First-principles data

With r²SCAN+rVV10, we obtain for a surface Ga atom (bonded to 3 N, and to N of the adsorbate; 0.1 Å below the adsorbate-free surface's top heavy atom) beside reacted NF3 (split into N2 (with N from the slab, on Ga) and 3 × F (on Ga)) on clean GaN(10-10) slab (coverage 1.01 × 10¹⁴ cm⁻²) (remark: other products may be lower) a min. Ga-N bond distance of 1.88 Å, a longest Ga-N bond distance of 1.93 Å and a d(Ga–N_ads) of 2.30 Å.
Calculations on an O atom (bonded to 3 In; 2.24 Å from the defect) at an O vacancy with one H 4.0 Å away (charge -1; as H on metal; the missing O was bonded to 2 In and 1 Ga; the metals nearest to the vacant site are Zn at 1.7 Å, In at 2.0 Å, In at 2.5 Å, Zn at 3.0 Å and Ga at 3.5 Å) in a-InGaZnO4 (cooling rate 270 K/ps) with r2SCAN (remark: such values missed their lab check; a learned potential made the glass; it may ionize in a larger cell; metals trap two of the electrons, and in HSE06 such forms are almost never as stable as charge +1) yield a C_Q (e²qQ/h) of ¹⁷O of 5.59 MHz and an EFG tensor asymmetry of 0.25.
Calculations on (001)-oriented polar orthorhombic Hf0.5Zr0.5O2 (space group Pca2_1) between short-circuited (110)-oriented molybdenum electrodes (8 cation planes thick, ordered alloy, bcc Mo strained to fit the film, abrupt single-domain model, polarization counted from cubic fluorite, with 1 O added for each outermost cation at its top interface, at the bottom electrode) with PBEsol on r²SCAN+rVV10 geometries (remark: the same calculation in r2SCAN+rVV10 missed its lab check; includes any change in the interface's bonding) yield a ΔφBn on switching P from pointing toward the electrode to pointing away from it of 0.08 eV.
With PBEsol, we obtain for the loosely packed step along the [11-2] direction on the (111) facet of nickel (Ni) (Fm-3m) (vicinal model: unreconstructed (243), single-height steps, terrace width = 7.3 Å) (remark: the same calculation in r2SCAN+rVV10 missed its lab check) a ledge formation energy per edge repeat unit of 859 meV and a step line energy of 202.5 meV/Å.
Calculations on the band of the antisymmetric C-H stretch of CH3 bonded to C (2 modes per cell) at the reacting site after the step Pt(MeCp)Me3 → Pt(MeCp)Me2* + Me* on Ru(0001) covered by a quarter monolayer of hcp-hollow O in a (2×2) structure (in-plane cell area of 1.0 nm²) with PBEsol (remark: such values missed their lab check in r2SCAN+rVV10; the product may have lower forms) yield a harmonic freq. (intensity-weighted avg.) of 3037 cm-1.
With rev-vdW-DF2, we obtain for MgCp2 on bare Al(111) (molecular adsorption, coverage 0.91 nm⁻²) (remark: the same calculation in r2SCAN+rVV10 missed its lab check) a binding energy to the surface (negative if bound) of -0.57 eV.
With transition-state theory on HSE06-D3(BJ)//r²SCAN+rVV10 with a ωB97M-V cluster correction, we obtain for the reaction O-SiMeCl2* + NH3 → O-SiMeCl(NH2)* + HCl (co-reactant's ligand exchange; following O-H* + SiMeCl3 → O-SiMeCl2* + HCl; the grafted Si is bonded to one O of the surface) on α-cristobalite SiO2(101) at a hydroxyl coverage of 4.9 nm⁻² (one OH per silanol Si) (in-plane supercell area of 1.63 nm²) (remark: r2SCAN+rVV10 missed its lab check on barriers; the products lie above the transition state; this method's largest rise lies between other states) a log10 of the rate constant (s⁻¹) for reaction from the adsorbed state at 300 °C of 3.9 and a log10 of the rate constant (s⁻¹) for reaction from the adsorbed state at 400 °C of 4.8.
Calculations on gaseous HfC20H40O5 in the saturated vapor over solid Hf2(thd)2(OiPr)6 (molecular crystal, space group P-1, 1 formula unit per primitive cell, an ordered model of a disordered crystal) with r²SCAN-D4//rev-vdW-DF2 (remark: the same calculation in rev-vdW-DF2 missed its lab check on differences between like compounds; melting and decomposition are ignored; this method overstates metal-organics' vapor pressures, on average over tenfold; a very soft mode may overstate the entropy and pressure) yield a gas-phase mole fraction at the 1 Torr saturation temperature of 0.037.